amorphous In-Zn-O with In:Zn = 5:1, O atom (bonded to 4 In at 2.21 to 2.23 Å), no defects, quench #7 / LAK on r²SCAN geometries (remark: such values missed their lab check; a learned potential made the glass; the sign means little, as η is near 1) / ¹⁷O quadrupolar coupling constant C_Q 1.21 MHz